Simulation summary

A full inhibitor layer of phenol (bound by phenol → C6H5O* + H*, opening a bond of the surface) on methylated amorphous SiO2 (a model of SiOCH), with 2.8 Si-CH3 and 1.4 OH per nm² (1.45 nm² cell, 3.4 molecules per nm²) was studied in optB88-vdW//r2SCAN+rVV10 (remark: r2SCAN+rVV10 missed its lab check on layers' densities and losses; one patch of a glass that a learned potential made; the slab may have a lower form; this layer may not form), where its mean reaction energy per molecule equals -0.96 eV.

Within RPBE//r2SCAN+rVV10, a full inhibitor layer of phenylphosphonic acid (bound by PhPO3H2 → PC6H6O3* + ½ H2) on clean Ru(0001) surface (in-plane cell area 1.57 nm², areal density of 1.9 molecules/nm²) (remark: r2SCAN+rVV10 missed its lab check on layers' densities and losses) is found to have a mean reaction energy per molecule of -1.11 eV and a re-adsorption reaction energy of the least strongly bound molecule of -0.82 eV.